r2SCAN+SOC run on Tl6TeO12 (space group R-3) (remark: The undoped crystal's own electrons and holes change the coefficient by 10 μV/K or more up to 10²⁰ per cm³ at 300 K, up to 10²¹ at 600 K and up to 10²¹ at 900 K, and the second set's often at heavier doping and lower temperature too. Those values, of which some even have their sign reversed, hang on the gap, and on giving electrons and holes the same relaxation time. r2SCAN usually makes a gap too narrow. HSE06 gives these bands a gap of 0.81 eV; The holes are so heavy that they may hop rather than move in bands, which the calculation assumes) finished: intrinsic electron or hole concentration at room temperature = 4.6e+18 per cm³, intrinsic electron or hole concentration at 600 K = 2.4e+19 per cm³, intrinsic electron or hole concentration at 900 K = 5.3e+19 per cm³
r2SCAN+SOC run on AgIn5Te8 (space group P-42m) (remark: The undoped crystal's own electrons and holes change the coefficient by 10 μV/K or more up to 10¹⁸ per cm³ at 600 K and up to 10¹⁹ at 900 K, and the second set's often at heavier doping and lower temperature too. Those values, of which some even have their sign reversed, hang on the gap, and on giving electrons and holes the same relaxation time. r2SCAN usually makes a gap too narrow. HSE06 gives these bands a gap of 0.90 eV) finished: intrinsic electron or hole concentration at room temperature = 3.2e+13 per cm³, intrinsic electron or hole concentration at 600 K = 5.8e+16 per cm³, intrinsic electron or hole concentration at 900 K = 1.2e+18 per cm³
r2SCAN+SOC run on CdSnAsP (space group Cc) (remark: The undoped crystal's own electrons and holes change the coefficient by 10 μV/K or more up to 10¹⁸ per cm³ at 600 K and up to 10¹⁹ at 900 K, and the second set's often at heavier doping and lower temperature too. Those values, of which some even have their sign reversed, hang on the gap, and on giving electrons and holes the same relaxation time. r2SCAN usually makes a gap too narrow. HSE06 gives these bands a gap of 0.74 eV) finished: intrinsic electron or hole concentration at room temperature = 7.7e+14 per cm³, intrinsic electron or hole concentration at 600 K = 1.2e+17 per cm³, intrinsic electron or hole concentration at 900 K = 9.8e+17 per cm³
r2SCAN+SOC run on rhombohedral Bi2Se3 (remark: The undoped crystal's own electrons and holes change the coefficient by 10 μV/K or more up to 10¹⁸ per cm³ at 300 K, up to 10¹⁹ at 600 K and up to 10²⁰ at 900 K, and the second set's often at heavier doping and lower temperature too. Those values, of which some even have their sign reversed, hang on the gap, and on giving electrons and holes the same relaxation time. r2SCAN usually makes a gap too narrow. HSE06 gives these bands a gap of 0.09 eV) finished: intrinsic electron or hole concentration at room temperature = 4.7e+17 per cm³, intrinsic electron or hole concentration at 600 K = 4.6e+18 per cm³, intrinsic electron or hole concentration at 900 K = 1.8e+19 per cm³
r2SCAN+SOC run on Zr3Ni2Pd2Sb4 (space group Pm) (remark: The undoped crystal's own electrons and holes change the coefficient by 10 μV/K or more up to 10²¹ per cm³ at 300 K, up to 10²¹ at 600 K and up to 10²¹ at 900 K, and the second set's often at heavier doping and lower temperature too. Those values, of which some even have their sign reversed, hang on the overlap, and on giving electrons and holes the same relaxation time. HSE06 gives these bands no gap) finished: intrinsic electron or hole concentration at room temperature = 6.3e+20 per cm³, intrinsic electron or hole concentration at 600 K = 7.6e+20 per cm³, intrinsic electron or hole concentration at 900 K = 9.7e+20 per cm³
HSE06+SOC run on orthorhombic CoSb2 finished: intrinsic electron or hole concentration at room temperature = 7.1e+21 per cm³, intrinsic electron or hole concentration at 600 K = 7.2e+21 per cm³, intrinsic electron or hole concentration at 900 K = 7.2e+21 per cm³
HSE06+SOC run on Y3Ag3TiS8 (space group R-3m) finished: intrinsic electron or hole concentration at 900 K = 1.5e+16 per cm³
HSE06+SOC run on wurtzite-stannite Ag2HgSnS4 finished: intrinsic electron or hole concentration at 600 K = 7.9e+14 per cm³, intrinsic electron or hole concentration at 900 K = 5e+16 per cm³
HSE06+SOC run on LaAsTe (space group Pnma) finished: intrinsic electron or hole concentration at room temperature = 6.4e+15 per cm³, intrinsic electron or hole concentration at 600 K = 9e+17 per cm³, intrinsic electron or hole concentration at 900 K = 6.9e+18 per cm³
HSE06+SOC run on Ti2TlC (space group P6_3/mmc) finished: intrinsic electron or hole concentration at room temperature = 9.2e+21 per cm³, intrinsic electron or hole concentration at 600 K = 9.2e+21 per cm³, intrinsic electron or hole concentration at 900 K = 9.2e+21 per cm³
r2SCAN+SOC run on GaAlTe2 (space group P-6m2) (remark: The undoped crystal's own electrons and holes change the coefficient by 10 μV/K or more up to 10¹⁸ per cm³ at 900 K, and the second set's often at heavier doping and lower temperature too. Those values hang on the gap, and on giving electrons and holes the same relaxation time. r2SCAN usually makes a gap too narrow. HSE06 gives these bands a gap of 1.10 eV) finished: intrinsic electron or hole concentration at 600 K = 2.6e+16 per cm³, intrinsic electron or hole concentration at 900 K = 5.8e+17 per cm³
HSE06+SOC run on Zr3Pt4Sb4 (space group I-42m) finished: intrinsic electron or hole concentration at 600 K = 2.1e+14 per cm³, intrinsic electron or hole concentration at 900 K = 3.7e+16 per cm³